DFT results

diamond (C), Cu interstitial defect
functional: DD-RSH-CAM
remark: a lower state may be missing; less sure for a partly filled d or f shell; this method missed its lab check
transition level above valence band (+1/0): 3.58 eV
transition level below conduction band (+1/0): 1.98 eV
transition level above valence band (0/-2): 4.51 eV
transition level below conduction band (0/-2): 1.05 eV